Formula; Case; Theory; Remark; Result
H3PO4-promoted Si–N hydrolysis of SiH2(NH2)-NHSiH3 (H-rich nitride/polysilazane cluster model) in water; associative attack at 1 molar etchant, with 3 more water molecules included explicitly; r2SCAN-D4/SMD//B3LYP-D4; this method missed its lab check; "Gibbs energy change ΔG for forming the prereaction complex from the separated reactants at 25 °C -0.1 kJ/mol; ΔG‡(TS1) vs. separated reactants (Si–O formation, 25 °C) 8.9 kJ/mol; relative Gibbs energy of intermediate 1 (adduct, 25 °C, separated reactants = 0) -30.1 kJ/mol; relative Gibbs energy of TS2 (2 H transfers, 25 °C, separated reactants = 0) -7.8 kJ/mol; Gibbs free energy of the second intermediate (adduct) relative to the separated reactants at 25 °C -41.2 kJ/mol; G_rel of the 3rd TS (Si-O bond-forming step, T = 25 °C, zero at separated reactants) -10.5 kJ/mol"
aqueous cleavage of the Ge-Cl bond of Ge(OH)3-Cl by HF with H3O⁺; 3 extra explicit H2O, [preassociated etchant] = 1 M, associative mechanism; r2SCAN-D4/SMD//B3LYP-D4; this method missed its lab check; "Gibbs energy change ΔG for forming the prereaction complex from the separated reactants at 25 °C 23.6 kJ/mol; first transition-state free energy with respect to infinitely separated reactants (germanium–fluorine bond formation and hydrogen transfer, 25 °C) 26.8 kJ/mol; ΔG(INT) vs. separated reactants (adduct, 25 °C) 14.4 kJ/mol; Gibbs free energy of TS2 (Ge–Cl bond cleavage) relative to the separated reactants at 25 °C 42.3 kJ/mol; product-complex free energy at 25 °C, referenced to the free reactants 36.2 kJ/mol"
aqueous reaction between the F⁻ anion and Si(OH)F2-CH2SiH3 (a cluster analogue of SiC or SiCO) that breaks the Si–C linkage; associative attack at 1 molar etchant, with 3 more water molecules included explicitly; PBE0-D3(BJ)/SMD//B3LYP-D4; this method missed its lab check; "Gibbs energy change ΔG for forming the prereaction complex from the separated reactants at 25 °C 8.6 kJ/mol; ΔG‡(TS1) vs. separated reactants (Si–F formation, 25 °C) 29.2 kJ/mol; ΔG(INT) vs. separated reactants (adduct, 25 °C) 7.0 kJ/mol; Gibbs energy of the second transition state relative to the separated reactants (Si-O forms, Si-C breaks and H transfer, 25 °C) 138.8 kJ/mol; product-complex free energy at 25 °C, referenced to the free reactants -75.8 kJ/mol"
the aqueous cleavage of the Si-N bond of Si(NHSiH3)(NH2)2-NHSiH3 (a cluster model of silicon nitride) by acid hydrolysis with H3O⁺; 3 further explicit waters, etchant at 1 mol/L, associative path; LC-ωPBE-D3(BJ)/SMD//B3LYP-D4; this method missed its lab check; "Gibbs energy change ΔG for forming the prereaction complex from the separated reactants at 25 °C -13.3 kJ/mol; ΔG‡(TS1) vs. separated reactants (Si–O formation, 25 °C) 1.7 kJ/mol; relative Gibbs energy of intermediate 1 (adduct, 25 °C, separated reactants = 0) -14.8 kJ/mol; relative Gibbs energy of TS2 (3 H transfers, 25 °C, separated reactants = 0) -0.7 kJ/mol; Gibbs free energy of the second intermediate (adduct) relative to the separated reactants at 25 °C -63.4 kJ/mol; Gibbs energy of the third reaction intermediate (adduct) minus the summed Gibbs energies of the individual reactants at 25 °C 3.8 kJ/mol"